Computed values

## α-cristobalite SiO2(101) with 4.9 single silanols per nm², band of the N-N stretch of NH2 bonded to N and Ru (mixed with the wag of NH2 bonded to N and Ru; one mode per cell) at the reacting site after the step O-Ru(EtCp)* + N2H4 → O-Ru(NHNH2)* + EtCpH (earlier: Ru(EtCp)(dmpd) binds at O-H and loses dmpd as Hdmpd; dmpd = 2,4-dimethylpentadienyl), 1.6 nm² cell
r²SCAN+rVV10 results
remark: the product may have lower forms
avg. bond length (stretching bonds): 1.429 Å
bond-projected interatomic force constant in Cartesian coordinates: 21.5 eV/Å²
fraction of the band's vibrational character from the assigned motion: 39 %